PET-OMat-S+D3(BJ) (machine-learned potential) gives a neutral Ag vacancy (site 2 of 2) in AgI [P63mc] (32-atom cell, I-rich) a formation energy of -0.46 eV.
HSE06 gives a neutral V_Cu center in tetragonal ZnCu₂Au [P4/mmm, #123] (32 atoms per supercell, pure elements as reference) (remark: doubtful: it includes the strain energy of another functional's geometry) a formation energy of 0.63 eV.
HSE06 predicts that a neutral V_Ge center in tetragonal AlAgGeS₄ [I-4, #82] (35 atoms per supercell, pure elements as reference) (remark: doubtful: it includes the strain energy of another functional's geometry) has a formation energy of 3.27 eV.
r2SCAN+rVV10 predicts that a neutral Co-on-P antisite in CoPSe [P213] (48-atom cell, from the pure elements) has a formation energy of 3.28 eV.
BEEF-vdW gives a neutral Cᵢ center in hexagonal Zr₃CN₂ [P-6m2, #187] (36 atoms per supercell, pure elements as reference) (remark: doubtful: it includes the strain energy of another functional's geometry) a formation energy of 3.51 eV.
r2SCAN+D3(BJ)+SOC predicts that a neutral In_Ga center in tetragonal Ga₄InIrY [P4/mmm, #123] (28 atoms per supercell, pure elements as reference) (remark: doubtful: it includes the strain energy of another functional's geometry) has a formation energy of 0.33 eV.
PET-OMat-S (machine-learned potential) predicts that a neutral H interstitial in Ga2AlN3 [C2221] (48-atom cell, from the pure elements) has a formation energy of 1.33 eV.
r²SCAN predicts that a neutral Cl-on-Br antisite in Cs2BrClF2 [I4mm] (30-atom cell, from the pure elements) has a formation energy of 0.12 eV.
PBEsol gives a neutral Sᵢ center in orthorhombic Y₂MgS₄ [Cmc2₁, #36] (42 atoms per supercell, pure elements as reference) a formation energy of 1.24 eV.
rev-vdW-DF2 predicts that a neutral V_Cu center in cubic Cu₄PdSb [F-43m, #216] (24 atoms per supercell, pure elements as reference) (remark: doubtful: it includes the strain energy of another functional's geometry) has a formation energy of 0.35 eV.
PET-MAD-S 1.6 (machine-learned potential) gives a neutral V_Ga center (site 2 of 2) in tetragonal Ga₂ZnRh₄Mg [P4/mmm, #123] (32 atoms per supercell, pure elements as reference) a formation energy of 3.98 eV.
MACE-MPA-0 (machine-learned potential) gives a neutral V_Nb center (site 2 of 6) in orthorhombic RhWNb₁₄ [Cmmm, #65] (32 atoms per supercell, pure elements as reference) a formation energy of 2.83 eV.